Computed values

Compound & Symmetry & System & Method & Result & experimental value \\
\hline
CoFeIP & Pmm2, orthorhombic & - & r²SCAN & density of states N(E) averaged over approximately E_F ± 0.2 eV 0.517 states/eV per atom; average Fermi velocity 3.185 10⁵ m/s & - \\
stannite CdCu2GeTe4 & - & +1% [001] uniaxial strain & r²SCAN & a 6.161 Å; c-axis lattice parameter 12.12 Å; density ρ 5.941 g/cc; mean nearest-neighbour distance 2.616 Å; shortest bond length from Cd to its first coordination sphere 2.841 Å; longest Cd bond length in the first coordination shell 2.841 Å & unstrained CdCu2GeTe4 (stannite, I-42m): density = 6.12 g/cm³ (300 K, X-ray); unstrained CdCu2GeTe4 (tetragonal, I-42m): a = 6.114 Å (XRD) \\
Au6CeSi2 & P4/mmm, tetragonal & - & SevenNet-l3i5 (machine-learned potential) & c44 10.28 GPa; Hill-averaged Poisson ratio 0.450; polycrystalline longitudinal elastic wave velocity v_l 2.915 km s⁻¹; isotropic aggregate V_S 0.880 km s⁻¹; Θ_D (elastic) 112.4 K & - \\
rock-salt BaS & Fm-3m & - & r2SCAN0 & calculated bandgap energy 3.99 eV & band gap = 3.8 eV (rock salt, indirect) \\